[r2SCAN+rVV10] Si0.5Ge0.5(100)-(2×1), with one H on each dimer atom, reaction Ge-H* + GeCl4 → Ge-Cl* + GeHCl3, 1.22 nm² cell (remark: one random arrangement of the alloy): interatomic distance across the newly formed Ge–Cl bond in the relaxed product = 2.19 Å
[r2SCAN+rVV10] dimerized Ge(100)-(2×1) surface saturated with one H atom per dimer atom, reaction Ge-H* + SiCl4 → Ge-Cl* + SiHCl3, supercell area of 1.28 nm²: interatomic distance across the newly formed Ge–Cl bond in the relaxed product = 2.19 Å